Simulation summary

compound  symmetry  system  method  remark  result
La2Pt3Zn2  P2_1/m, monoclinic  substitutional gallium on the zinc site (Ga(Zn)), 1-in-8 replacement  PET-OMAD-S (machine-learned potential)  -  energy of substitution -0.49 eV
Ba3TiSn2O9  P-3m1, trigonal  substitutional lanthanum on the barium site (La(Ba)) (site 1 of 2), 1-in-6 replacement  DFT (r2SCAN)  -  cell parameter a 5.808 Å; lattice constant c 7.081 Å; ⟨dNN⟩ (dopant site, 12-fold coordination) 2.836 Å; per-atom volume change ΔV/V0 0.807 %
FeMn2Pd2Ni3  P2/m, monoclinic  -  DFT (PBEsol)  not the ground state  Poisson's ratio νH in the Hill approximation 0.309; longitudinal wave velocity of the polycrystalline aggregate 5.548 km s⁻¹; transverse elastic wave velocity in the polycrystal 2.915 km s⁻¹; Debye temperature ΘD from the average sound velocity 419.2 K
(100) LaIr2Ga2 surface  P4/nmm, tetragonal  6.4 Å slab  DFT (PBEsol)  -  work function φ 4.06 eV
ordered InTe0.375Se0.5S0.125  P3m1, trigonal  neutral tellurium vacancy (V(Te)) (site 3 of 3), 48-atom supercell  r²SCAN+D3(BJ)  -  mean radial shift ⟨Δr⟩ of the defect's first neighbours (negative if inward) -0.467 Å; largest displacement magnitude among host-lattice atoms 0.482 Å
IrRhGe4  I4_1/amd, tetragonal  -  PET-MAD-S 1.6 (machine-learned potential)  without LO-TO splitting  highest Γ-point phonon frequency 214 cm^-1
Ag4Cu2Ni3  Cm, monoclinic  -  DFT (PBEsol)  -  E_form 0.12 eV/atom
ordered Hf0.5Ti0.5Si0.5Ge0.5O4  Imm2, orthorhombic  -  DFT (LDA)  -  me* 0.92 m0
Cu3SbSe4  I-42m  Sc substituting for Sb, 1 in 4  DFT (LDA)  -  DOS near EF (about ±0.4 eV) 0.473 states/eV per atom
Pt4NiCu4  -  (001)-oriented film, around 7 Å in thickness, indices relative to the ordered structure's axes, outermost Cu exchanged for Au  DFT (PBEsol)  doubtful  DOS near EF (about ±0.2 eV) 0.983 states/eV per atom
ZrPdAg  P4/nmm  V substituting for Zr, 1 in 8  DFT (LDA)  doubtful: it includes the strain energy of another functional's geometry  energy of substitution 1.13 eV
Ag3PS4  Pmn2_1, orthorhombic  substitutional rhodium on the phosphorus site (Rh(P)), 1-in-4 replacement  r²SCAN+SOC  -  energy of substitution 1.57 eV